Simulation summary

crystal, space group, functional, modulus of rigidity [GPa], Young modulus [GPa]
Pt2B, P-3m1, r2SCAN+D4, 56, 155
AuHfInPd, #216, r2SCAN, 27, 77
YBiO, P4/nmm, r2SCAN+rVV10, 30, 80
Tl3LuIn2Se6, C2/m, r2SCAN, 22, 56
AgAl₄BaSi₂, #166, r2SCAN, 39, 97
SnSe2, P2/m, r2SCAN+rVV10, 19, 50
Ga₂Lu₂O₇Zn, #186, r2SCAN, 72, 192
Ba₂NbNiO₆, #225, r2SCAN+U, 69, 178
Ir₃Si, #140, r2SCAN, 121, 324
Ag₃O₄Ta, #15, r2SCAN, 17, 48
Gd₅Rh₁₁, #216, r2SCAN, 63, 167
Pd₆TiW, #123, r2SCAN, 89, 235
Ir₂O₆Y, #162, r2SCAN, 56, 152
CsGaTe2, I4/mcm, r2SCAN+rVV10, 12, 31
C₄O₂Zr₉, #165, r2SCAN, 85, 220
AcNbO₄, #13, PBEsol, 51, 137
AgTiV₅W₃, #51, r2SCAN, 49, 135
BeHg₃Se₄, #121, r2SCAN+rVV10, 19, 50
Ga₁₀PdTi₄Zn, #123, r2SCAN, 64, 163
BaC₁₂O₆Ti₁₅, #193, r2SCAN, 96, 242
La8Sc8SbAsSe20Br2, P1, r2SCAN, 30, 77
Bi₂O₇Sr₂, #74, r2SCAN+rVV10, 66, 167
C₆NdSi, #191, r2SCAN+rVV10, 73, 186
C₃Ge₂Ti₄, #166, r2SCAN, 134, 323